DFT results

TaPt<sub>3</sub>Se<sub>8</sub> in P2/m ((100) biaxial strain, ε = +3.6%) was studied in PBE+D3(BJ), where its lattice constant a equals 5.125 Å, its cell length b equals 3.824 Å, its cell length c equals 13.12 Å, its density equals 9.027 g/cm³, its average nearest-neighbor distance equals 2.553 Å and its shortest bond length from Se to its first coordination sphere equals 2.530 Å.
In<sub>5</sub>Ga<sub>3</sub>P<sub>3</sub>Sb<sub>5</sub> in Pm ((100) biaxial strain, ε = -1.2%) was studied in r²SCAN, where its lattice constant a equals 7.600 Å, its cell length b equals 4.293 Å, its cell length c equals 14.27 Å, its density equals 5.368 g/cm³, its average nearest-neighbor distance equals 2.562 Å and its shortest bond length from In to its first coordination sphere equals 2.557 Å.
SnSi<sub>2</sub>CGe<sub>2</sub> in P3m1 (-3% strain applied along the [0001] axis) was studied in r²SCAN, where its lattice constant a equals 3.814 Å, its cell length c equals 18.29 Å, its density equals 4.787 g/cm³, its average nearest-neighbor distance equals 2.201 Å, its shortest bond length from C to its first coordination sphere equals 1.874 Å and its maximum distance from C to its first-shell neighbors equals 1.882 Å.
TaNbV<sub>2</sub>O<sub>10</sub> in Pm ((100) biaxial strain, ε = +1.2%) was studied in r²SCAN, where its lattice constant a equals 3.932 Å, its cell length b equals 3.758 Å, its cell length c equals 12.49 Å, its density equals 4.818 g/cm³, its average nearest-neighbor distance equals 1.778 Å and its maximum distance from V to its first-shell neighbors equals 2.103 Å.
Within PBEsol, hafnium titanate in I-4m2 is found to have a lattice constant a of 3.878 Å, a cell length c of 10.03 Å, a density of 6.396 g/cm³ and an average nearest-neighbor distance of 1.978 Å. When HfTiO4 (Pbcn) is measured, the density is 7.21 g/cm³.
Within PBEsol, WNiSi in Amm2 (pressurized to 3 GPa) is found to have a lattice constant a of 7.574 Å, a cell length b of 4.779 Å, a cell length c of 7.991 Å, a density of 12.43 g/cm³, an average nearest-neighbor distance of 2.406 Å and a shortest bond length from Ni to its first coordination sphere of 2.237 Å.
Within PBE, Sc<sub>4</sub>InN<sub>5</sub> in C2/m ((001) biaxial strain, ε = +1.6%) is found to have a lattice constant a of 10.83 Å, a cell length b of 3.282 Å, a cell length c of 7.880 Å, a density of 5.003 g/cm³, an average nearest-neighbor distance of 2.236 Å and a shortest bond length from N to its first coordination sphere of 2.205 Å.
PtTe in R-3m was studied in PBE+D3(BJ), where its lattice constant a equals 3.965 Å, its cell length c equals 19.67 Å, its density equals 12.00 g/cm³, its average nearest-neighbor distance equals 2.605 Å, its shortest bond length from Te to its first coordination sphere equals 2.605 Å and its maximum distance from Te to its first-shell neighbors equals 2.605 Å. As measured, it has a = 3.963, c = 19.983 Å (ZrCl type, monoclinic structure described in idealised rhombohedral symmetry, hexagonal axes).